DFT results

* calcium gallium telluride (CaGa₂Te₄) (P-3m1): r²SCAN mass per unit volume 4.86 g/cm^3, crystal binding energy relative to isolated atoms 3.16 eV per atom, density of states at the Fermi energy 0.031 per eV per atom